Simulation summary

We ran v2-sregTM on Hf4BaS8 in #166 and found that its D(E) averaged from about 0.4 eV below to about 0.4 eV above EF is 0.345 states/eV per atom. When Ga9Hf2Sc in #123 is calculated with HISS, the D(E) averaged from about 0.4 eV below to about 0.4 eV above EF is 0.279 states/eV per atom. When Pt3Ti5 in #65 is calculated with LAK, the D(E) averaged from about 0.4 eV below to about 0.4 eV above EF is 1.080 states/eV per atom. We ran DFT (PBEsol) on a sulfur-for-phosphorus substitution in ScSrP in #129 (1/8 substitution) and found that its D(E) averaged from about 0.4 eV below to about 0.4 eV above EF is 0.895 states/eV per atom. We ran DFT (r2SCAN) on a neutral C interstitial in TaRu2Pt in P4/mmm (32-atom cell) and found that its D(E) averaged from about 0.4 eV below to about 0.4 eV above EF is 0.522 states/eV per atom. We ran optB88-vdW on a scandium-for-niobium substitution (14-fold site) in Mo3W2Nb4 in #164 (1/16 substitution) (remark: doubtful: the average over energy may be far from the value at the Fermi level itself, and can even change the other way) and found that its D(E) averaged from about 0.4 eV below to about 0.4 eV above EF is 0.668 states/eV per atom. When Pt3Ti2Hf3 in #193 is calculated with DFT (r2SCAN), the D(E) averaged from about 0.4 eV below to about 0.4 eV above EF is 0.802 states/eV per atom. We ran MS-PBEl on a hafnium-for-zirconium substitution (4-fold site) in GaZr4C2 in #63 (1/24 substitution) and found that its D(E) averaged from about 0.4 eV below to about 0.4 eV above EF is 0.488 states/eV per atom. When a neutral vacant germanium site in CoSrGe2 in #166 (supercell of 32 atoms) is calculated with DFT (PBEsol), the D(E) averaged from about 0.4 eV below to about 0.4 eV above EF is 0.758 states/eV per atom, the electron spin polarization in an energy window around EF is -13.07 % and the largest on-site spin moment is 0.537 μB. When Cu2InAl3 in #42 is calculated with DFT (r2SCAN), the D(E) averaged from about 0.4 eV below to about 0.4 eV above EF is 0.326 states/eV per atom and the mixing energy relative to Al2Cu and In2Cu in the I4/mcm structure is 67.00 meV atom⁻¹. When copper(I) hexafluoroantimonate in #225 is calculated with DFT (r2SCAN), the D(E) averaged from about 0.4 eV below to about 0.4 eV above EF is 0.337 states/eV per atom, the electron spin polarization in an energy window around EF is -29.61 % and the largest on-site spin moment is 0.091 μB. We ran DFT (PBEsol) on a neutral vacant strontium site in AlIr2HfSr in #119 (supercell of 25 atoms) and found that its D(E) averaged from about 0.4 eV below to about 0.4 eV above EF is 0.490 states/eV per atom. When neutral antisite sulfur on the selenium sublattice (site 1 of 3) in Sc4SSe5 in #12 (supercell of 30 atoms) is calculated with hybrid DFT (HSE06), the D(E) averaged from about 0.4 eV below to about 0.4 eV above EF is 0.027 states/eV per atom. When Fe14GaGe in Cmmm is calculated with DFT (PBEsol), the D(E) averaged from about 0.4 eV below to about 0.4 eV above EF is 0.932 states/eV per atom, the electron spin polarization in an energy window around EF is 1.41 % and the largest on-site spin moment is 2.348 μB. When W3Ta2C5 in #187 is calculated with r2SCAN+SOC, the D(E) averaged from about 0.4 eV below to about 0.4 eV above EF is 0.395 states/eV per atom. We ran HISS on B substituting for C (site 4 of 6) in Ta4NbV3C8 in Pmm2 (1 in 16) (remark: doubtful: the cell isn't fully relaxed) and found that its D(E) averaged from about 0.4 eV below to about 0.4 eV above EF is 0.248 states/eV per atom.